Calculated properties

Compound, Symmetry, Case, Functional, Result
AgBi₂InS₅, Cmc2₁, mobile electrons, HSE06 with spin–orbit coupling, 300 K Seebeck coefficient when doped to 1e+18 carriers per cubic centimeter -478 μV K⁻¹; 300 K Seebeck coefficient when doped to 1e+19 carriers per cubic centimeter -284 μV K⁻¹; 300 K Seebeck coefficient when doped to 1e+20 carriers per cubic centimeter -113 μV K⁻¹; 300 K Seebeck coefficient when doped to 1e+21 carriers per cubic centimeter -48 μV K⁻¹
Lu₂CAt₂, P3̄m1, temp. 300 K, r²SCAN+rVV10, cubic anharmonic force as a percentage of the harmonic force at classical thermal displacements 16; four-phonon scattering as a percentage of all scattering of heat-carrying phonons 6; percent of lattice heat conduction due to interband phonon tunneling 2
LaInO₃, P6₃/mmc, -, DFT (r2SCAN), convex hull distance ΔE_hull 30 meV per atom; cohesive energy 5.74 eV atom⁻¹; density ρ 6.38 g/cm3
K4PtAs2, R-3m, -, r²SCAN+rVV10, average phonon frequency ⟨ω⟩ 106 cm^-1; Debye temperature from the mean phonon frequency 203 K; largest gap in the phonon spectrum 93 cm^-1; phonon zero-point energy E_ZP 19.6 meV per atom; c_v at 298 K 0.339 J g⁻¹ K⁻¹